First-principles data

Within BEEF-vdW, In2N4SSeTi8 [Imm2, orthorhombic] is found to have a near-Fermi-level density of states (DOS, window half-width ≈ 0.4 eV) of 0.536 states/eV per atom.
A neutral Rh vacancy defect (next to 8 Rh and 4 Zn) in IrRh6Zn [P4/mmm, tetragonal] (32-atom cell) was studied in LDA, where its near-Fermi-level density of states (DOS, window half-width ≈ 0.4 eV) equals 1.135 states/eV per atom.
A Lu-for-U substitution in UV2 [Fd-3m, cubic] (1 in 8) was studied in PBEsol, where its near-Fermi-level density of states (DOS, window half-width ≈ 0.4 eV) equals 1.777 states/eV per atom.
AuGa4Ge3Sr2 [P-4m2, tetragonal] was studied in optPBE-vdW, where its near-Fermi-level density of states (DOS, window half-width ≈ 0.4 eV) equals 0.312 states/eV per atom.
Within HSE06, a neutral Cu-on-Si antisite in Cu2SiTe3 [Cm] (30-atom cell) is found to have a near-Fermi-level density of states (DOS, window half-width ≈ 0.4 eV) of 0.265 states/eV per atom.
Within r²SCAN+SOC, a Sn-for-Al substitution (next to 3 Ag and 9 Al) in AgAl3Cu3 [R3m, rhombohedral] (16.7% Sn) is found to have a near-Fermi-level density of states (DOS, window half-width ≈ 0.4 eV) of 0.303 states/eV per atom.
A neutral Sc vacancy defect in HfRu3Sc2 [P4/mmm, tetragonal] (24-atom cell) was studied in r²SCAN+SOC, where its near-Fermi-level density of states (DOS, window half-width ≈ 0.4 eV) equals 0.826 states/eV per atom.
A neutral Mo vacancy defect (next to 1 Co, 10 Mo and 3 Ti) in CoMo6Ti [C2/m, monoclinic] (24-atom cell) was studied in PBEsol, where its near-Fermi-level density of states (DOS, window half-width ≈ 0.4 eV) equals 1.016 states/eV per atom, its spin polarisation near the Fermi level equals -0.59 %, its total spin magnetic moment of the cell equals 3.94 μB and its maximum spin magnetic moment on a single atom equals 1.230 μB.